Computed values

formula	symmetry	system	theory	surface energy per unit area [J/m^2]
Cs4Bi2O5(001) slab	Cmcm	-	r²SCAN+rVV10	0.3
Ni4OsPt10Zn(201) slab	P4/mmm	-	r²SCAN	2.0
NbSe2(0001) slab	P63/mmc	-	r²SCAN+rVV10	0.2
V3Ga2C2	P63/mmc	(0001) surface	r²SCAN	1.6